Compound & Symmetry & System & Method & Result \\
\hline
V7Ge & Pm-3 & (100) surface, ending in V over 3 V & r²SCAN & work function 3.92 eV \\
rhombohedral CaBa$_2$C$_6$O$_6$N$_6$ & No. 148 & neutral oxygen vacancy ($\mathrm{V_{O}}$), O-rich & r²SCAN & unrelaxed formation energy 5.22 eV; change of net moment 0.0 μB \\